In-Ga-Zn oxide (amorphous, 3:1:2 metal atomic ratio), O atom (neighbours Ga at 1.89 Å (which has 4 O), Zn at 2.00 Å (3 O), In at 2.20 Å (6 O), In at 2.41 Å (6 O); 2.61 Å from the defect) at an O vacancy holding one H (charge +1; as H on metal; the missing O was bonded to 3 In and 1 Zn; nearest metals Zn at 1.7 Å, In at 2.2 Å, In at 2.5 Å, In at 2.6 Å and In at 3.4 Å) / HSE06 ΔSCF on r2SCAN geometries (remark: not checked against measurements; a learned potential made the glass; includes a lasting rearrangement of the glass; without the cell's charged background, about 0.2 eV higher per unit of positive charge) / XPS chemical shift ΔEb of the O 1s level relative to its mean in the defect-free film: 0.38 eV
(101) surface of α-cristobalite SiO2 with a single-silanol density of 4.9 nm⁻², etch step (*O)3SiF + CHF3(g) → (*O)2SiF2 + *OCHF2 (CHF3 breaking the Si-O back bond), 1.63 nm² cell / r2SCAN+rVV10 (remark: charges from the smooth valence density) / q_Bader(reacting Si) at the TS: 3.28 e / q_Bader(reacting O) at the TS: -1.54 e / q_Bader(reacting C) at the TS: 1.65 e / q_Bader(reacting F) at the TS: -0.83 e
polar orthorhombic (Pca21) Hf0.5Zr0.5O2 with Mg on 3.12% of the cation sites and compensating vacancies on 1.56% of the O sites, (111) film at +1% biaxial strain, one quasi-random Zr16Hf15MgO63 cell, uniform polarization reversal with oxygen crossing the cation planes, through Pbcm / r2SCAN+rVV10 (remark: this method missed its lab check; real films switch at far lower fields) / Ec,int from the path's maximum slope, forward direction: 16.5 MV/cm / intrinsic Ec from the steepest slope of the path (backward): 15.8 MV/cm
reaction [Cu(C2O4)(H2O)4] + C2O4²⁻ ⇌ [Cu(C2O4)2(H2O)]²⁻ + 3 H2O in aqueous solution, ligand, in any protonation state: oxalate / PBE0-D3(BJ)/SMD//B3LYP-D4 with no outer waters (remark: the same calculation in ωB97M-V/SMD missed its lab check; the method's mean absolute error on like measurements is 8.8 log units) / binding constant expressed as log10 K at 25 °C: 14.7
transition state in the aqueous cleavage of the In-N bond of In(OH)F(H2O)-NHIn(OH)2(H2O) (a cluster model of InN) by water, 3 further explicit waters, in pure water, hydrolysis; at this point: In-N breaks / ωB97M-V/SMD//B3LYP-D4 / Wiberg bond index of the In–N bond to the leaving group: 0.07 / IAO net charge q(In) of the central atom: 1.62 e / IAO charge q(N) of the leaving atom: -1.02 e
(0001) surface of β-Si3N4 terminated by NH2 (6.0 nm⁻²) and NH (6.0 nm⁻²), etch step (*N)2(*NH)Ge(NH2) + HF(g) + H2O(g) → (*N)2(*NH)GeF + H2O(g) + NH3(g) (HF replacing NH2, with H2O as the proton's relay; Ge in place of the reacting Si atom), 1.50 nm² cell / rev-vdW-DF2//r2SCAN+rVV10 (remark: r2SCAN+rVV10 missed its lab check on barriers) / energy barrier from the adsorbed reactants to the transition state: 0.74 eV / transition-state energy relative to the separated reactants: -0.54 eV / reverse activation barrier with respect to the adsorbed final state: 0.73 eV / maximum energy increase from any state to any later state along the reaction path, counting desorption: 0.74 eV
a-InGaZnO4 cooled at a rate of 3 × 10¹² K/s, O atom (bonded to 2 In and 2 Zn; 3.23 Å from the defect) at an O vacancy (charge +2; the missing O was bonded to 2 In and 1 Zn; nearest metals In at 2.2 Å, Zn at 2.5 Å, Ga at 2.9 Å, In at 3.4 Å and Zn at 3.5 Å) / HSE06 on r2SCAN geometries (remark: such values missed their lab check; a learned potential made the glass) / nuclear quadrupole coupling constant C_Q of ¹⁷O: -3.00 MHz
rock-salt ScSb (space group Fm-3m, no. 225), r2SCAN structure / r2SCAN with spin–orbit coupling + Boltzmann transport with a constant relaxation time (remark: the same calculation in r2SCAN missed its lab check on Hall coefficients for a constant mean free path; without dispersion, so weakly bound layers or chains may lie too far apart; the mean Hall coefficient's sign depends on the scattering that is assumed) / initial slope dρ_H/dB of the ordinary Hall resistivity at 295 K (negative if electron-like): 2.07 ×10⁻¹⁰ m³/C
amorphous Ga-Zn-O with Ga:Zn = 5:1, Ga atom (neighbours O at 1.83, 1.85 and 1.95 Å; nearest metal Ga at 3.02 Å; 1.55 Å from the defect) with the most spin in its sphere at an O vacancy (charge +1; the missing O was bonded to 3 Ga and 1 Zn; nearest metals Ga at 1.6 Å, Zn at 2.2 Å, Ga at 2.5 Å, Ga at 2.5 Å and Ga at 3.2 Å) / LAK on r2SCAN geometries (remark: not checked against measurements; a learned potential made the glass; the isotropic part lacks core polarization; this form is never the stable one in HSE06) / Ga-69 isotropic HFCC: 3530 MHz / ⁶⁹Ga hyperfine tensor eigenvalue closest to zero: 3448 MHz / principal ⁶⁹Ga hyperfine coupling constant of intermediate magnitude: 3448 MHz / ⁶⁹Ga hyperfine coupling Azz (largest-magnitude principal value): 3693 MHz
gas-phase reaction MnCp(CO)2(SMe2) → MnCp(CO)2 + Me2S / PBE0-D3(BJ) (remark: this method missed its lab check; a ground state's spin is unsure) / BDE at 298 K: 124.8 kJ/mol / entropy of reaction at 298 K and 1 bar: 200 J/(mol K)
the aqueous conversion of [Hg(C3H4N2)(H2O)5]²⁺ (distorted octahedral, singlet, ligand bound by 1 ring N, protonated at ring N) to [Hg(C3H4N2)(H2O)3]²⁺ (seesaw, singlet, ligand bound by 1 ring N, protonated at ring N), balanced by liquid water; ligand, in any protonation state: imidazole / LC-ωPBE-D3(BJ)/SMD//B3LYP-D4 with no outer waters (remark: not checked against measurements) / ΔG°(25 °C): -12.8 kJ/mol
atomic O adsorbed on bare tetragonal SrTiO3(001), SrO-ended, coverage 0.83 per nm² / ωB97M-V//r2SCAN+rVV10 (remark: not checked against measurements; the real surface's reconstruction is left out) / adsorption energy E_ads (negative = exothermic): -2.90 eV / adsorption energy relative to ½ O2: -0.22 eV